DFT results

crystal	symmetry	system	functional	result
AlB4N5	I-4m2	uniaxial [110] strain of +2%	PET-MAD-S 1.6 (machine-learned potential)	Tr(κL)/3 at 300 K 247.7 W/(m K); in-plane (⊥ c) lattice thermal conductivity at 300 K 305.7 W/(m K); isotropic average of the lattice thermal conductivity tensor at 300 K in the absence of isotopic disorder 292.1 W/(m K)
Al4P2AsSb	Pmm2	at 2 GPa	PET-OMAD-S+D3(BJ) (machine-learned potential)	Tr(κL)/3 at 300 K 23.83 W/(m K); isotropic average of the lattice thermal conductivity tensor at 300 K in the absence of isotopic disorder 24.08 W/(m K)